formula, symmetry, method, result
Ba₂Ca₃Ag₂, "C2/m, monoclinic", DFT (r2SCAN), volume 39 Å³/atom
TlCrP₂O₇, "P2₁/c, monoclinic", hybrid DFT (HSE06), theoretical least direct gap 4.91 eV; theoretical band gap with spin-orbit coupling 4.85 eV
Mg2Co5SnB2, P4/mbm, DFT (r2SCAN), "electrons per atom (filled shells, Co 3d) 8.0; band centre from the Fermi level (filled shells, Co 3d) -1.78 eV; electrons per atom (filled shells, Sn 5s) 1.4; band centre from the Fermi level (filled shells, Sn 5s) -8.59 eV; electrons per atom (filled shells, Sn 5p) 3.2; band centre from the Fermi level (filled shells, Sn 5p) -4.16 eV"
YScB₁₂, "P4/mmm, tetragonal", DFT (r2SCAN), plasma frequency 4.62 eV; rms Fermi velocity 7.29 ×10⁵ m/s; resistivity times mean free path 17.6 ×10⁻¹⁶ Ω m²; lowest plasma frequency 4.34 eV; highest plasma frequency 4.75 eV; resistivity times mean free path along best axis 16.5 ×10⁻¹⁶ Ω m²